Simulation summary

[DFT-r2SCAN] cubic Ag (Fm3̄m), freestanding (110) thin film (t = 1.16 nm), 8-atomic-layer-thick film (remark: not checked against measurements): formation energy per atom relative to the parent bulk crystal at 0 K = 0.199 eV atom⁻¹, (E − E_bulk)/A at 0 K (A the nominal surface area) = 1.07 J m-2
[RPBE ΔSCF on r²SCAN+rVV10 geometries] bare (001) surface of C54-TiSi₂, C atom (bonded to 3 F and C) of intact adsorbed CF3COOH, surface concentration Γ = 0.64 nm⁻² (remark: its lab check passed, but had no case like this; the thin slab distorts; the surface is metastable, as it has a lower form): C 1s binding energy (referenced to the Fermi level, calibrated to one measured line) = 292.18 eV